First-principles data

SnO in Fm-3m / DFT (r2SCAN) / C44 33.38 GPa / VRH Poisson's ratio 0.391 / longitudinal sound velocity v_l (polycrystalline) 4.501 km/s / aggregate shear-wave velocity V_S 1.904 km/s / Debye temperature derived from elastic moduli 253.4 K [experiment: SnO (P4/nmm): Debye temperature 203 K (for Sn, Mössbauer Debye temperature of Sn site, Mössbauer spectroscopy)]
ordered Ge0.25Si0.75 in P2_1/m, at 3 gigapascals / GW (G0W0@PBE) / calculated minimum direct energy gap 0.720 eV